Simulation summary

| crystal | case | method | remark | energy of the activated complex relative to the reactant in the gas phase [eV] |
|---|---|---|---|---|
| elementary step NH3* → NH2* + H* on O-covered Mo(110) with 10.7 preadsorbed O atoms per nm² | surface cell area 1.12 nm² | RPBE//rev-vdW-DF2 | the layer has a lower arrangement that the search missed; the barrier may be too high, as the path starts above the reactants' lowest state; any barrier to entering the layer is left out | 0.56 |
| N2H4* dissociation to NH2NH* and H* on the Ru(0001) surface at a Cp precoverage of 1.3 nm⁻² | surface cell area 1.59 nm² | rev-vdW-DF2 | this method missed its lab check on clean surfaces' barriers; any barrier to entering the layer is left out | -0.54 |